GW (G₀W₀@PBE) predicts that Li2NbTaO6 (R-3) has a computed smallest direct gap of 4.187 eV.
PW91 gives CaZn3O4 (Amm2) (remark: doubtful: it includes the strain energy of another functional's geometry) an energy relative to the I-42m order of 40.13 meV/atom.